Computed values

compound	space group	functional	result
Na3Ag3MnCl8	R-3m	r²SCAN+U	net spin moment 0.00 μ_B/atom
Ag2Cu3Cl8	P-1	r2SCAN	electron density-of-states effective mass 14 mₑ; electron effective density of states (Nc) at 300 K 1.3e+21 cm^-3; ΔE to next CB (same spin) 0.01 eV; effective mass of a hole (m*h) 2.1 mₑ; mdh* 4.1 mₑ; 300 K effective density of valence-band states NV 2.1e+20 cm^-3
Y-Sc-Pd compound Y3Sc4Pd4	Immm, No. 71	r2SCAN	electronic density of states at the Fermi level N(EF) 0.96 per eV per atom
Sc-Co-Pd-Sn compound ScCoPdSn	F-43m, No. 216	r2SCAN	absolute local spin moment on Co including SOC 1.71 Bohr magnetons
Cs2OsO3 (cesium osmium oxide)	P63/mmc, No. 194	r²SCAN+rVV10	average Bader charge of Cs 0.87 e; average Bader charge of Os 1.44 e; average Bader charge of O -1.06 e
Hf-Pt-Zn compound HfPtZn	P-62m, No. 189	r2SCAN	C_abs/V of a small sphere in water (400–700 nm) 14 μm²/μm³; C_abs/V of a small sphere in water (700–1350 nm) 7.2 μm²/μm³
Eu(OH)F	C2/m, No. 12	r2SCAN	hole eff. mass (b direction) 47 mₑ
Fe-Pd-Pt compound Fe5Pd2Pt5	C2/m, No. 12	r2SCAN	electronic density of states at the Fermi level N(EF) 0.57 per eV per atom
BaPa2Se5 (barium protactinium selenide)	I4/mcm, No. 140	r²SCAN+rVV10	volume 26.8 Å³/atom
Mg2PdCuGe2 (magnesium palladium copper germanide)	Ibam, No. 72	r2SCAN	mean Mg Bader volume 6.5 Å^3; mean Pd Bader volume 20.0 Å^3; mean Cu Bader volume 14.8 Å^3; mean Ge Bader volume 27.2 Å^3
NiIrGaAl	P4mm	r2SCAN	reflectivity (450 nm) 37 %; reflectivity (550 nm) 42 %; reflectivity (633 nm) 51 %; reflectivity (650 nm) 55 %
Au2MnAl	P4/mmm	r2SCAN	Im ε_inter at ħω = 3 eV 12; Im ε_inter at ħω = 5 eV 5.2